Calculated properties

1. magnesium nickel tantalum oxide Mg2Ni2Ta2O9 [P-3c1]: Boltzmann equation in r2SCAN+U (remark: without scattering by spins) ratio of the best direction's lattice thermal conductivity to the worst's at 300 K by the Boltzmann equation in r2SCAN+U 1.08, lattice thermal conductivity in its worst direction at 300 K by the Boltzmann equation in r2SCAN+U 7.94 W/(m K), mean lattice thermal conductivity at 300 K by the Boltzmann equation in r2SCAN+U 8.14 W/(m K), mean lattice thermal conductivity in r2SCAN+U at 300 K in grains of 50 nm 3.5 W/(m K)
2. scandium gallium arsenide Sc2GaAs [Cmcm]: PBEsol phonon-limited resistivity at 300 K along the best direction 26.61 μΩ cm, ratio of the highest to the lowest resistivity by direction 3.72, phonon-limited resistivity at 77 K by Ziman's formula 5.18 μΩ cm, rise of the phonon-limited resistivity with temperature at 300 K 0.371 % per K, Drude lifetime of the electrons at 300 K 14.1 fs, plasma energy in PBEsol 3.02 eV
3. Al2Si2O7 [C2/c]: harmonic phonons in HSE06 (as a correction to r2SCAN's) root-mean-square displacement of O along one axis at 298 K by HSE06 0.077 Å, mean frequency of O's phonons by HSE06 548 cm⁻¹
4. AsPO5 [P212121]: r2SCAN lattice thermal conductivity along a at 300 K by the Boltzmann equation in r2SCAN 16.05 W/(m K), lattice thermal conductivity along b at 300 K by the Boltzmann equation in r2SCAN 5.48 W/(m K), lattice thermal conductivity along c at 300 K by the Boltzmann equation in r2SCAN 7.59 W/(m K), free path beyond which half of the heat is carried at 300 K by the Boltzmann equation in r2SCAN 41.7 nm, mean lattice thermal conductivity with one isotope of each element at 300 K by the Boltzmann equation in r2SCAN 9.75 W/(m K), share of the heat-carrying phonons' scattering that is by four-phonon collisions at 300 K by the Boltzmann equation in r2SCAN 10.0 %
5. yttrium rhodium silicide Y2RhSi2 [C2/m], (20-1) surface: r2SCAN work function 2.83 eV
6. Ag3TeSe4 [Cmmm]: r2SCAN+rVV10 width of the hyperbolic range of photon energy 0.00 eV, chroma C* 2, lightness L* 85, redness a* -2, yellowness b* 0.0, least plasma energy over polarisations 4.24 eV
7. Sb8Te9 [R-3m]: Boltzmann equation in r2SCAN+rVV10 mean width of the phonons, as a share of their frequency, at 300 K by the Boltzmann equation in r2SCAN 3.07 %
8. chalcopyrite magnesium germanium phosphide: HSE06 with spin-orbit coupling, on the junction's k-mesh calculated band gap of the junction's crystal, with spin-orbit coupling 2.10 eV